DFT results

[hybrid DFT (HSE06)] β-carborundum, Au replacing Si, 3C polytype, charge +1, spin 1, about C1 symmetry, nucleus: C with 4 Si at 1.88 to 1.89 Å, 6.38 Å from the atom with the most spin (remark: the ground state is unsure): smallest-magnitude principal component of the carbon-13 HFC tensor = 4.63 MHz, ¹³C hyperfine tensor eigenvalue with the second-largest absolute value = 4.66 MHz, largest-magnitude principal value of the ¹³C hyperfine tensor = 9.87 MHz, core contribution to A_iso(¹³C) = -1.75 MHz
[hybrid DFT (HSE06)] carbon (C) in Fd-3m, Sn–Mg complex (Sn_C–Mg_C), charge -1, spin 1/2, about C1 symmetry, nucleus: C with 4 C at 1.45 to 1.55 Å, 4.37 Å from the atom with the most spin: smallest-magnitude principal component of the carbon-13 HFC tensor = 18.1 MHz, ¹³C hyperfine tensor eigenvalue with the second-largest absolute value = 18.1 MHz, largest-magnitude principal value of the ¹³C hyperfine tensor = 22.4 MHz, core contribution to A_iso(¹³C) = -0.65 MHz